Simulation summary

Within ωB97M-V/SMD//B3LYP-D4, the second TS of Si-N bond scission by H2SO4 in aqueous solution (Si(OH)3-NH2 cluster model of silicon nitride) (3 further explicit waters, etchant at 1 mol/L, its parts already together, associative path; at this point: Si-N breaks and 2 H transfers) is found to have a Si-N Wiberg bond order (bond to the leaving group) of 0.08, an intrinsic atomic orbital charge on the central Si of 1.93 e and an intrinsic atomic orbital charge on the leaving N of -0.86 e. the third intermediate in the aqueous cleavage of the Si-N bond of Si(NH2)F2-NH2 (a cluster model of silicon nitride) by HF (3 further explicit waters, etchant at 1 mol/L, associative path; at this point: adduct) was studied in ωB97M-V/SMD//B3LYP-D4, where its Si-N Wiberg bond order (bond to the leaving group) equals 0.47, its intrinsic atomic orbital charge on the central Si equals 1.96 e, its intrinsic atomic orbital charge on the leaving N equals -0.77 e and its Si-O Wiberg bond order (new bond) equals 0.82. the second intermediate in the aqueous cleavage of the Si-N bond of Si(NH2)F2-NH2 (a cluster model of silicon nitride) by water (3 further explicit waters, in pure water, associative path; at this point: adduct) was studied in ωB97M-V/SMD//B3LYP-D4, where its Si-N Wiberg bond order (bond to the leaving group) equals 0.70, its intrinsic atomic orbital charge on the central Si equals 1.87 e, its intrinsic atomic orbital charge on the leaving N equals -1.01 e and its Si-O Wiberg bond order (new bond) equals 0.61. Within ωB97M-V/SMD//B3LYP-D4, the second transition state (TS2) on the pathway in which HF2⁻ attacks Si(NH2)3-N(CH3)2 (a cluster representing SiCN) in water and breaks its Si–N bond (3 further explicit waters, etchant at 1 mol/L, associative path; at this point: Si-N breaks) is found to have a Si-N Wiberg bond order (bond to the leaving group) of 0.17, an intrinsic atomic orbital charge on the central Si of 1.81 e and an intrinsic atomic orbital charge on the leaving N of -0.50 e. the second transition state in the aqueous cleavage of the Si-N bond of SiF3-NHSiH3 (a cluster model of silicon nitride) by water (helped by ethylenediamine) (3 further explicit waters, etchant at 1 mol/L, associative path; at this point: 2 H transfers) was studied in ωB97M-V/SMD//B3LYP-D4, where its Si-N Wiberg bond order (bond to the leaving group) equals 0.77, its intrinsic atomic orbital charge on the central Si equals 1.97 e and its intrinsic atomic orbital charge on the leaving N equals -1.19 e. Within ωB97M-V/SMD//B3LYP-D4, the intermediate in the aqueous cleavage of the Si-N bond of Si(OH)2-NH in the ring Si(OH)2NH(SiH2NH)2 (a cluster model of silicon nitride) by HF2⁻ (3 further explicit waters, etchant at 1 mol/L, associative path; at this point: adduct) is found to have a Si-N Wiberg bond order (bond to the leaving group) of 0.42, an intrinsic atomic orbital charge on the central Si of 1.85 e, an intrinsic atomic orbital charge on the leaving N of -0.95 e and a Si-F Wiberg bond order (new bond) of 0.50. Within ωB97M-V/SMD//B3LYP-D4, the sixth intermediate in the aqueous cleavage of the Si-N bond of Si(CH3)(NH2)2-NHSiH3 (a cluster model of SiCN) by HF (3 further explicit waters, etchant at 1 mol/L, associative path; at this point: adduct) is found to have a Si-N Wiberg bond order (bond to the leaving group) of 0.38, an intrinsic atomic orbital charge on the central Si of 1.68 e and an intrinsic atomic orbital charge on the leaving N of -0.92 e. the second transition state in the aqueous cleavage of the Si-N bond of Si(NHSiH3)2(OH)-NHSiH3 (a cluster model of silicon nitride) by water (helped by H2PO4⁻) (3 further explicit waters, etchant at 1 mol/L, associative path; at this point: H transfer) was studied in ωB97M-V/SMD//B3LYP-D4, where its Si-N Wiberg bond order (bond to the leaving group) equals 0.52, its intrinsic atomic orbital charge on the central Si equals 1.74 e and its intrinsic atomic orbital charge on the leaving N equals -0.95 e. the second intermediate that forms as water, with the help of H3PO4, splits the Si–N bond of the silicon nitride model cluster Si(NH2)2(OH)-NH2 in aqueous solution (3 further explicit waters, etchant at 1 mol/L, associative path; at this point: adduct) was studied in ωB97M-V/SMD//B3LYP-D4, where its Si-N Wiberg bond order (bond to the leaving group) equals 0.46, its intrinsic atomic orbital charge on the central Si equals 1.80 e and its intrinsic atomic orbital charge on the leaving N equals -0.77 e. Within ωB97M-V/SMD//B3LYP-D4, the second transition state in the aqueous cleavage of the Si-N bond of Si(OH)3-NHSiH3 (a cluster model of silicon nitride) by F⁻ with NH4⁺ (3 further explicit waters, etchant at 1 mol/L, its parts already together, associative path; at this point: H transfer) is found to have a Si-N Wiberg bond order (bond to the leaving group) of 0.52, an intrinsic atomic orbital charge on the central Si of 1.88 e and an intrinsic atomic orbital charge on the leaving N of -1.07 e. Within ωB97M-V/SMD//B3LYP-D4, the third transition state in the aqueous cleavage of the Si-N bond of Si(NH2)3-NHCH3 (a cluster model of SiCN) by OH⁻ (3 further explicit waters, etchant at 1 mol/L, associative path; at this point: Si-N breaks) is found to have a Si-N Wiberg bond order (bond to the leaving group) of 0.06, an intrinsic atomic orbital charge on the central Si of 1.79 e and an intrinsic atomic orbital charge on the leaving N of -0.70 e. Within ωB97M-V/SMD//B3LYP-D4, the second transition state in the aqueous cleavage of the Si-N bond of Si(NH2)2-NH in the ring Si(NH2)2NH(SiH2NH)3 (a cluster model of silicon nitride) by HF (3 further explicit waters, etchant at 1 mol/L, associative path; at this point: 2 H transfers) is found to have a Si-N Wiberg bond order (bond to the leaving group) of 0.54, an intrinsic atomic orbital charge on the central Si of 1.76 e and an intrinsic atomic orbital charge on the leaving N of -0.99 e. the seventh transition state in the aqueous cleavage of the Si-N bond of Si(NH2)2(OH)-NHSiH3 (a cluster model of silicon nitride) by water (helped by H3PO4) (3 further explicit waters, etchant at 1 mol/L, associative path; at this point: H transfer) was studied in ωB97M-V/SMD//B3LYP-D4, where its Si-N Wiberg bond order (bond to the leaving group) equals 0.47, its intrinsic atomic orbital charge on the central Si equals 1.80 e and its intrinsic atomic orbital charge on the leaving N equals -0.94 e. Within ωB97M-V/SMD//B3LYP-D4, TS3 for H3PO4-assisted Si–N hydrolysis of Si(NHSiH3)3-NH2 (Si3N4 cluster model) in water (3 further explicit waters, etchant at 1 mol/L, associative path; at this point: Si-O forms) is found to have a Si-N Wiberg bond order (bond to the leaving group) of 0.45, an intrinsic atomic orbital charge on the central Si of 1.73 e, an intrinsic atomic orbital charge on the leaving N of -0.75 e and a Si-O Wiberg bond order (forming bond) of 0.05. Within ωB97M-V/SMD//B3LYP-D4, the first transition state in the aqueous cleavage of the Si-N bond of Si(OSiH3)(NH2)2-NHSiH3 (a cluster model of silicon oxynitride) by H3PO4 (3 further explicit waters, etchant at 1 mol/L, associative path; at this point: Si-O forms) is found to have a Si-N Wiberg bond order (bond to the leaving group) of 0.83, an intrinsic atomic orbital charge on the central Si of 1.80 e, an intrinsic atomic orbital charge on the leaving N of -1.17 e and a Si-O Wiberg bond order (forming bond) of 0.15. Within ωB97M-V/SMD//B3LYP-D4, the third transition state for Si–N bond cleavage by aqueous H3PO4 in the silicon nitride cluster model Si(NH2)F2-N(SiH3)2 (3 further explicit waters, etchant at 1 mol/L, associative path; at this point: Si-O forms) is found to have a Si-N Wiberg bond order (bond to the leaving group) of 0.71, an intrinsic atomic orbital charge on the central Si of 1.89 e, an intrinsic atomic orbital charge on the leaving N of -1.34 e and a Si-O Wiberg bond order (forming bond) of 0.08. the sixth intermediate in the aqueous cleavage of the Si-N bond of Si(NH2)3-NHSiH3 (a cluster model of silicon nitride) by water (helped by H2SO4) (3 further explicit waters, etchant at 1 mol/L, its parts already together, associative path; at this point: adduct) was studied in ωB97M-V/SMD//B3LYP-D4, where its Si-N Wiberg bond order (bond to the leaving group) equals 0.48, its intrinsic atomic orbital charge on the central Si equals 1.74 e and its intrinsic atomic orbital charge on the leaving N equals -0.95 e. the second transition state in the aqueous cleavage of the Si-N bond of Si(NHSiH3)2(OH)-NHSiH3 (a cluster model of silicon nitride) by OH⁻ with N(CH3)4⁺ (3 further explicit waters, etchant at 1 mol/L, its parts already together, associative path; at this point: H transfer) was studied in ωB97M-V/SMD//B3LYP-D4, where its Si-N Wiberg bond order (bond to the leaving group) equals 0.48, its intrinsic atomic orbital charge on the central Si equals 1.73 e and its intrinsic atomic orbital charge on the leaving N equals -1.04 e. the third intermediate in the aqueous cleavage of the Si-N bond of Si(NHSiH3)2F-NHSiH3 (a cluster model of silicon nitride) by H2O2 (keeping its O-O bond) (3 further explicit waters, etchant at 1 mol/L, associative path; at this point: adduct) was studied in ωB97M-V/SMD//B3LYP-D4, where its Si-N Wiberg bond order (bond to the leaving group) equals 0.49, its intrinsic atomic orbital charge on the central Si equals 1.78 e, its intrinsic atomic orbital charge on the leaving N equals -0.94 e and its Si-O Wiberg bond order (new bond) equals 0.52. Within ωB97M-V/SMD//B3LYP-D4, the fifth transition state in the aqueous cleavage of the Si-N bond of Si(NH2)2(OH)-NHSiH3 (a cluster model of silicon nitride) by HF2⁻ with NH4⁺ (3 further explicit waters, etchant at 1 mol/L, its parts already together, associative path; at this point: H transfer) is found to have a Si-N Wiberg bond order (bond to the leaving group) of 0.45, an intrinsic atomic orbital charge on the central Si of 1.84 e and an intrinsic atomic orbital charge on the leaving N of -0.93 e. the fourth intermediate in the aqueous cleavage of the Si-N bond of Si(NH2)3-N(SiH3)2 (a cluster model of silicon nitride) by HF with HCl (3 further explicit waters, etchant at 1 mol/L, its parts already together, associative path; at this point: adduct) was studied in ωB97M-V/SMD//B3LYP-D4, where its Si-N Wiberg bond order (bond to the leaving group) equals 0.62, its intrinsic atomic orbital charge on the central Si equals 1.76 e and its intrinsic atomic orbital charge on the leaving N equals -1.32 e. the fifth intermediate in the aqueous cleavage of the Si-N bond of Si(NH2)2F-N(SiH3)2 (a cluster model of silicon nitride) by acid hydrolysis with H3O⁺ (3 further explicit waters, etchant at 1 mol/L, associative path; at this point: adduct) was studied in ωB97M-V/SMD//B3LYP-D4, where its Si-N Wiberg bond order (bond to the leaving group) equals 0.43, its intrinsic atomic orbital charge on the central Si equals 1.81 e and its intrinsic atomic orbital charge on the leaving N equals -1.09 e. Within ωB97M-V/SMD//B3LYP-D4, the second transition state in the aqueous cleavage of the Si-N bond of Si(NHSiH3)2F-NHSiH3 (a cluster model of silicon nitride) by water (helped by F⁻) (3 further explicit waters, etchant at 1 mol/L, associative path; at this point: 2 H transfers) is found to have a Si-N Wiberg bond order (bond to the leaving group) of 0.59, an intrinsic atomic orbital charge on the central Si of 1.77 e and an intrinsic atomic orbital charge on the leaving N of -1.07 e. the first activated complex in the rupture of the Si–N linkage of Si(NHSiH3)3-NH2 (cluster representing silicon nitride) by H2O with the participation of H3PO4 in the aqueous phase (3 further explicit waters, etchant at 1 mol/L, associative path; at this point: Si-O forms) was studied in ωB97M-V/SMD//B3LYP-D4, where its Si-N Wiberg bond order (bond to the leaving group) equals 0.52, its intrinsic atomic orbital charge on the central Si equals 1.75 e, its intrinsic atomic orbital charge on the leaving N equals -0.76 e and its Si-O Wiberg bond order (forming bond) equals 0.07.